First-principles data

DFT (r2SCAN) predicts that CuGeAs2 [I-42d, tetragonal] has a plasma frequency of 4.14 eV, a Fermi-surface rms average of vF of 5.12 ×10⁵ m/s, a ρ0λ product of 16.8 ×10⁻¹⁶ Ω m², a min. plasma freq. of 4.05 eV, a maximum Drude plasma frequency of 4.33 eV and a best-axis ρλ of 15.7 ×10⁻¹⁶ Ω m². DFT (r2SCAN) predicts that Ir4Pt [I4/m, tetragonal] has a plasma frequency of 7.76 eV, a Fermi-surface rms average of vF of 5.82 ×10⁵ m/s, a ρ0λ product of 5.08 ×10⁻¹⁶ Ω m², a min. plasma freq. of 7.70 eV, a maximum Drude plasma frequency of 7.87 eV and a best-axis ρλ of 4.92 ×10⁻¹⁶ Ω m².